Within r2SCAN, the recoil ejection of SiF from the surface of Si(100)-(2×1) surface with one OH and one H per dimer (all OH on one side of the dimer row) after substitution of F for OH at 0.8 sites/nm² (whole SiF group kicked along the outward surface normal, 3 Si–Si bonds to the surface, group's Si atom 2.11 Å below the topmost atom, 1.18 nm² cell, 0 K) is found to have a pre-kick average length of its Si-Si surface bonds of 2.37 Å, a Si-F bond distance internal to the group, pre-kick of 1.63 Å and a pre-recoil total Bader charge of the fragment of -0.06 e.